Computed values

* amorphous In-Ga-Zn oxide (In:Ga:Zn = 10:1:1), In atom (bonded to 5 O and 1 H; to 5 O without the defect; 2.13 Å from the defect) at an O vacancy holding two H (charge +2; as one H on metal and a hydroxyl; the missing O was bonded to 4 In; nearest metals In at 2.1 Å, In at 2.2 Å, In at 2.3 Å, In at 2.3 Å and In at 3.4 Å): r2SCAN (remark: such values missed their lab check, which had only other elements; a learned potential made the glass) C_Q (e²qQ/h) of ¹¹⁵In 255 MHz, quadrupole asymmetry parameter η 0.71
* 4H-carborundum (space group No. 186), Si vacancy adjacent to antisite C on the Si sublattice (V(Si)–C(Si)), 4H polytype, charge -1, spin 3/2, on the hexagonal site of Si and the quasi-cubic site of Si, about Cs symmetry, nucleus: Si with 4 C at 1.84 to 1.93 Å, 3.52 Å from the atom with the most spin, mean of 2 alike: r2SCAN on HSE06 geometries local spin population from Voronoi analysis 0.010 electrons
* cluster of 4 Ru atoms on the bare ZrN(100) surface, before reaction with the surface: PBEsol (remark: the same calculation in r2SCAN+rVV10 missed its lab check) energy of the heaped or upright form less the flat-lying form 0.01 eV
* amorphous 4:1:1 indium-gallium-zinc oxide, O atom (neighbours Ga at 1.88 Å (which has 4 O), In at 2.22 Å (6 O), Zn at 2.28 Å (5 O), In at 2.35 Å (6 O)), non-defective cell, melt-quench realization 3, spectrum broadened by 1 eV, photon energies calibrated using the experimental ZnO peak: LAK with a full core hole on r2SCAN geometries (remark: not checked against measurements; a learned potential made the glass) peak absorption cross section at the oxygen K edge (1st peak out of 3) 1.20 Mb, O K-edge absorption cross section at the 2nd of 3 peaks 0.85 Mb, O K-edge XANES peak cross-section (peak 3 of 3) 0.47 Mb